DFT results

Co₇Pd in No. 44 / EAM (force field) / lowest zone-centre optic mode frequency (negative when imaginary): 82.68 cm-1
TaPd8 in I4/mmm / SevenNet-0 (machine-learned potential) / lowest zone-centre optic mode frequency (negative when imaginary): 66.08 cm-1
Sc₂Al₂B₃N₇ in No. 44 / DFT-PBEsol / lowest zone-centre optic mode frequency (negative when imaginary): -110.3 cm-1
Tl2SiSTe2 in I4mm / PET-OMat-S (machine-learned potential) / lowest zone-centre optic mode frequency (negative when imaginary): -48.67 cm-1